DFT results

monoclinic SnCd4S3Se2 (C2/m) by PET-OMat-S (machine-learned potential) => energy of formation -0.48 eV/atom
tetragonal LuSnO (P4/nmm) by HSE => computed band gap 0.00 eV
trigonal Y2CN2O2 (P-3m1) by RPA@r2SCAN (remark: doubtful: it includes the strain energy of another functional's geometry) => energy of formation -2.36 eV/atom
C10H12N2Se4 (P-1) by HSE06+D3(BJ) => computed band gap 3.34 eV